Calculated properties

HSE06 at r2SCAN's lattice predicts that N on O's site next to N on O's site in cubic Sc2O3 in Ia-3 (charge +3, C1 symmetry) has a bond length N-N (at the defect) of 1.167 Å.
HSE06 at r2SCAN's lattice predicts that a nitrogen-on-oxygen substitution next to a nitrogen-on-oxygen substitution (N<sub>O</sub>–N<sub>O</sub>) in polar orthorhombic HfO<sub>2</sub> in Pca2<sub>1</sub>, orthorhombic (charge +3, at a 3-fold site of O and a 4-fold site of O, C1 symmetry) has a bond length N-N (at the defect) of 1.163 Å.
PBEsol at r2SCAN's lattice predicts that the nitrogen self-interstitial next to an yttrium-on-aluminum substitution (N<sub>i</sub>–Y<sub>Al</sub>) in AlN (charge +3, C1 symmetry) (remark: the structure may be metastable in r2SCAN) has a bond length N-N (the shortest at the defect) of 1.260 Å.
HSE06 at r2SCAN's lattice predicts that a nitrogen-on-oxygen substitution next to a nitrogen-on-oxygen substitution (N<sub>O</sub>–N<sub>O</sub>) in θ-Al<sub>2</sub>O<sub>3</sub> in C2/m, monoclinic (charge +2, at a 3-fold site of O, Ci symmetry) has a bond length N-N (at the defect) of 1.252 Å.